First-principles data

crystal; space group; case; theory; remark; highest zone-center phonon frequency [cm⁻¹]
ordered In0.5Al1.5NAs; Cm, monoclinic; -; MACE-MPA-0 (machine-learned potential); "doubtful: it relaxed to a cell whose proportions differ from the given one's by over 8%; without LO-TO splitting"; 574
Fe4PtNi3; C2/m, monoclinic; -; SevenNet-0 (machine-learned potential); without LO-TO splitting; 249
HfAu2; I4/mmm, tetragonal; under 6 GPa pressure; WC; without LO-TO splitting; 158
BiGaSO6; P312, trigonal; -; PET-OMAD-S+D3(BJ) (machine-learned potential); without LO-TO splitting; 742
Ti2ZnGa; P4/mmm, tetragonal; -; PET-OMat-S (machine-learned potential); without LO-TO splitting; 304
C6H7IO3; P1, triclinic; -; rVV10; without LO-TO splitting; 3099
BaAuGa2; Cmcm, orthorhombic; -; DFT-PBEsol; without LO-TO splitting; 181
ScPdGa; P6_3/mmc, hexagonal; -; DFT-r2SCAN; without LO-TO splitting; 272
CuAgSbO3; Pc, monoclinic; -; DFT-PBEsol; without LO-TO splitting; 602
LuAu2; P6/mmm; +2.4% uniaxial strain along [0001]; DFT-HSE06; without LO-TO splitting; 153
TiNi6As; P4/mmm; -; DFT-PBEsol; without LO-TO splitting; 292
CoPt3; Cmmm; -; DFT-PBEsol; without LO-TO splitting; 223